Computed values

Compound; System; Method; Remark; Oxygen-17 quadrupolar coupling C_Q [MHz]
low-density a-InGaZnO4 model with ρ = 4.75 g·cm⁻³; "O atom (bonded to 2 In and 1 Ga; to 2 In, 1 Ga and 1 Zn without the defect; 3.17 Å from the defect) at an O vacancy holding one H (charge +1; as H on metal; the missing O was bonded to 2 Ga and 1 Zn; nearest metals Zn at 2.0 Å, Ga at 2.5 Å, Ga at 3.3 Å, In at 3.6 Å and In at 3.7 Å)"; HSE06 on r2SCAN geometries; "such values missed their lab check; a learned potential made the glass; includes a lasting rearrangement of the glass"; 4.53